First-principles data

formula  case  functional  remark  static relative permittivity εr normal to c at constant strain  static dielectric constant along c at fixed strain
wz-AlN with a cation-site La concentration of 33.3%  (0001) film at 0% biaxial strain, one quasi-random Al32La16N48 cell  DFT (PBEsol)  not checked against measurements  16.92  18.71